Calculations on the 119Sn nuclear gamma resonance (NGR) spectrum of Sn₂MgSb₂ [Cmc2₁] with r²SCAN+rVV10 yield an average isomer shift relative to CaSnO₃ or SnO₂ of 3.16 mm/s.
Calculations on the 119Sn nuclear gamma resonance (NGR) spectrum of Sn₂Cu₅Sc [P4/mmm] with DFT-r2SCAN yield an average isomer shift relative to CaSnO₃ or SnO₂ of 1.52 mm/s.
Calculations on the 119Sn nuclear gamma resonance (NGR) spectrum of Sn₂FeLa [P1̄] with DFT-r2SCAN yield an average isomer shift relative to CaSnO₃ or SnO₂ of 1.86 mm/s.
Calculations on the 119Sn nuclear gamma resonance (NGR) spectrum of Sn₄BiTeSe₂ [P2/m] with r²SCAN+rVV10 yield an average isomer shift relative to CaSnO₃ or SnO₂ of 3.26 mm/s.
With DFT-r2SCAN, we obtain for the 119Sn nuclear gamma resonance (NGR) spectrum of Sn₂Cu₂ScY [P3m1] an average isomer shift relative to CaSnO₃ or SnO₂ of 1.64 mm/s.
With DFT-r2SCAN, we obtain for the 119Sn nuclear gamma resonance (NGR) spectrum of BiSn₃Mg₆ [Cmc2₁] an average isomer shift relative to CaSnO₃ or SnO₂ of 2.01 mm/s.
Calculations on the 119Sn nuclear gamma resonance (NGR) spectrum of Sn₂CuPtLa [P4/nmm] with DFT-r2SCAN yield an average isomer shift relative to CaSnO₃ or SnO₂ of 1.65 mm/s.
With DFT-r2SCAN, we obtain for the 119Sn nuclear gamma resonance (NGR) spectrum of tetragonal Sn₃Ru₂ an average isomer shift relative to CaSnO₃ or SnO₂ of 1.92 mm/s.
Calculations on the 119Sn Mössbauer spectrum of La2Rh3AgSn4 [P-4m2] with DFT-r2SCAN yield an average isomer shift relative to CaSnO₃ or SnO₂ of 1.69 mm/s.
With DFT-r2SCAN, we obtain for the 119Sn nuclear gamma resonance (NGR) spectrum of Sn₂InAuBa [Imm2] an average isomer shift relative to CaSnO₃ or SnO₂ of 2.20 mm/s.
With r²SCAN+rVV10, we obtain for the 119Sn nuclear gamma resonance (NGR) spectrum of Sn₆SbTe₃S₂ [C2/m] an average isomer shift relative to CaSnO₃ or SnO₂ of 3.35 mm/s.
With DFT-r2SCAN, we obtain for the 119Sn Mössbauer spectrum of Mn2Sn3O8 [C2/m] an average isomer shift relative to CaSnO₃ or SnO₂ of 0.24 mm/s.
With r²SCAN+rVV10, we obtain for the 119Sn nuclear gamma resonance (NGR) spectrum of SnTeSe [Pmn2₁] an average isomer shift relative to CaSnO₃ or SnO₂ of 1.61 mm/s.
With DFT-r2SCAN, we obtain for the 119Sn Mössbauer spectrum of TiSn3O8 [Immm] an average isomer shift relative to CaSnO₃ or SnO₂ of 0.05 mm/s.
Calculations on the 119Sn Mössbauer spectrum of Sn3Se2S [Immm] with r²SCAN+rVV10 yield an average isomer shift relative to CaSnO₃ or SnO₂ of 3.72 mm/s.
Calculations on the 119Sn nuclear gamma resonance (NGR) spectrum of Sn₄Ag₄Ce₃ [Immm] with DFT-r2SCAN yield an average isomer shift relative to CaSnO₃ or SnO₂ of 1.80 mm/s.
Calculations on the 119Sn Mössbauer spectrum of Sc3Ag2Sn4 [C2/m] with DFT-r2SCAN yield an average isomer shift relative to CaSnO₃ or SnO₂ of 2.01 mm/s.
Calculations on the 119Sn nuclear gamma resonance (NGR) spectrum of Sn₃Pd₁₂Y [P4/mmm] with DFT-r2SCAN yield an average isomer shift relative to CaSnO₃ or SnO₂ of 1.73 mm/s.
With DFT-r2SCAN, we obtain for the 119Sn nuclear gamma resonance (NGR) spectrum of Sn₃Pd₄NiSr₂ [P4̄m2] an average isomer shift relative to CaSnO₃ or SnO₂ of 1.83 mm/s.
Calculations on the 119Sn nuclear gamma resonance (NGR) spectrum of Sn₄InCo [C2/c] with DFT-r2SCAN yield an average isomer shift relative to CaSnO₃ or SnO₂ of 2.52 mm/s.
With DFT-r2SCAN, we obtain for the 119Sn Mössbauer spectrum of PdPt12Sn3 [P4/mmm] an average isomer shift relative to CaSnO₃ or SnO₂ of 1.32 mm/s.
Calculations on the 119Sn nuclear gamma resonance (NGR) spectrum of Sn₃Ca₄Sr₃N₂ [Cmmm] with DFT-r2SCAN yield an average isomer shift relative to CaSnO₃ or SnO₂ of 1.93 mm/s.
With DFT-r2SCAN, we obtain for the 119Sn nuclear gamma resonance (NGR) spectrum of Sn₇Ag₅Sr [Imm2] an average isomer shift relative to CaSnO₃ or SnO₂ of 2.58 mm/s.
Calculations on the 119Sn Mössbauer spectrum of Sr3IrSn3 [C2/m] with DFT-r2SCAN yield an average isomer shift relative to CaSnO₃ or SnO₂ of 1.93 mm/s.